Within r2SCAN, Sc3ZrO6 in P21/m is found to have a Debye temperature from elastic wave velocities of 662.8 K. Ga2Al2NP3 in Cm was studied in PET-OMAD-S+D3(BJ) (machine-learned potential), where its Debye temperature from elastic wave velocities equals 482.2 K. SnGe3S6SeTe in R3m was studied in PET-OMat-S (machine-learned potential), where its Debye temperature from elastic wave velocities equals 282.9 K. AgSbSe3 in C2/m was studied in PBEsol, where its Debye temperature from elastic wave velocities equals 146.9 K. Pd3Au8 in C2/m was studied in PBEsol, where its Debye temperature from elastic wave velocities equals 207.1 K. Within r2SCAN, W3Si5Ge in C2 is found to have a Debye temperature from elastic wave velocities of 533.5 K. KGeTe3 in P-1 was studied in PBEsol, where its Debye temperature from elastic wave velocities equals 122.5 K. Within EAM (force field), Co2CuAg3Al4 in Amm2 is found to have a Debye temperature from elastic wave velocities of 326.0 K. Within PET-OMat-S (machine-learned potential), Sc6Te3S2 in C2 is found to have a Debye temperature from elastic wave velocities of 269.2 K. Ca3Ga2Ge2 in Immm was studied in PBEsol, where its Debye temperature from elastic wave velocities equals 349.2 K. Within SevenNet-0 (machine-learned potential), Ba2NbSnO6 in Fm-3m is found to have a Debye temperature from elastic wave velocities of 422.1 K. Sc5SiSeS3 in Cm was studied in PET-MAD-S 1.6 (machine-learned potential), where its Debye temperature from elastic wave velocities equals 497.0 K.